First-principles data

Task: estimate the PBEsol result for monoclinic Sc4Se3S2 (space group C2/m) (wavelength: 555, thickness: 200).
Answer: least plasma energy over polarisations 3.18 eV, ratio of the second-greatest to the greatest of the three principal plasma energies 0.95, width of the clear window above the lowest plasmon 0.00 eV, reflectance at 555 nm 25 %, plasmonic quality −ε1/ε2 at 555 nm 0.00 and lightness L* 56.3

Q: What does AMSET without the carriers' screening of phonons (r2SCAN's bands fitted to HSE06's, with spin-orbit coupling) give for tetragonal ordered LiIn0.5Al0.5Te2 (space group I-4)?
A: The share of polar phonons in the pure crystal's scattering of holes at 600 K is 93 %, the ratio of the best axis's peak power factor with holes at 600 K by AMSET to the worst axis's at that doping is 1.1, the peak power factor with holes at 600 K by AMSET along the best axis is 10.7 μW/(cm K²), the conductivity with 10¹⁹ holes per cm³ at 600 K by AMSET is 20 S/cm and the mobility with 10¹⁹ holes per cm³ at 600 K by AMSET is 13 cm²/(V s).

Task: estimate the r2SCAN+rVV10, harmonic result for tetragonal LiY3Te4 (space group I4/mmm).
Answer: lowest optical phonon at Γ (negative if imaginary) by r2SCAN 50 cm⁻¹, highest phonon at Γ without the LO shift by r2SCAN 203 cm⁻¹, lowest phonon among the waves that double the cell (negative if imaginary) by r2SCAN 40 cm⁻¹, most imaginary phonon (negative, or 0 if there is none) by r2SCAN 0 cm⁻¹, top of the phonon spectrum by r2SCAN 208 cm⁻¹ and mean phonon frequency by r2SCAN 119 cm⁻¹

Task: estimate the HSE06 result for monoclinic K2CeCu2S4 (space group C2/m).
Answer: formation energy -1.29 eV per atom

Task: estimate the an optimally tuned hybrid (PBE-based, with a spin-orbit correction) result for rhombohedral Cd2GeI6 (space group R-3m).
Answer: calculated excess of the least direct gap over the band gap, by the optimally tuned hybrid 0.21 eV

Q: What does r²SCAN give for SrPdAu4 (space group P-6m2)?
A: The density is 13.13 g/cm³, the energy above competing phases is -19 meV/atom, the cohesive energy is 3.77 eV/atom and the states at Fermi level is 0.27 per eV per atom.

Task: estimate the r²SCAN result for hexagonal Y2PtSe (space group P63/mmc).
Answer: shear modulus 38 GPa and Young's modulus 99 GPa

Task: estimate the r2SCAN+rVV10 result for monoclinic Sr2Ho3Se6 (space group C2/m).
Answer: volume 28.1 Å³ per atom

Task: estimate the r2SCAN+U+rVV10 result for tetragonal TiSn2O6 (space group P42/mnm).
Answer: bulk modulus 222 GPa

Task: estimate the r²SCAN result for Zr3B4 (space group Immm) (remark: the magnetic order is undecided).
Answer: largest atomic moment 0.04 μB, magnetisation 0.03 T, size of the spin polarisation at Fermi level 29 % and lead of parallel spins over the best other order 1 meV per magnetic atom

Task: estimate the r2SCAN+rVV10 result for cubic La4Te3 (space group I-43d).
Answer: density 7.06 g/cm³, energy above competing phases 31 meV/atom, cohesive energy 5.04 eV/atom and states at Fermi level 0.33 per eV per atom

Task: estimate the r²SCAN result for SrCa2Ir (space group Cmcm).
Answer: density 4.80 g/cm³, energy above competing phases 26 meV/atom, cohesive energy 3.54 eV/atom and states at Fermi level 0.55 per eV per atom